Computed values

LDA gives copper replacing rhenium in ReSTe in F-43m (25% Cu doping) a calculated gap between filled and empty levels of 0.000 eV.
PET-OMat-S (machine-learned potential) gives Mo12SnPb3 in Fm-3 a shear modulus (Hill average) of 87.55 GPa, a Young's modulus (Hill average) of 228.2 GPa, a highest zone-centre vibration of the computed cell of 237.9 cm⁻¹, an energy of mixing from Mo3Sn and Mo3Pb in the Pm-3n structure of 0.625 meV/atom, a Poisson's ratio (Hill average) of 0.303 and a longitudinal speed of sound in a polycrystal of 5.201 km/s.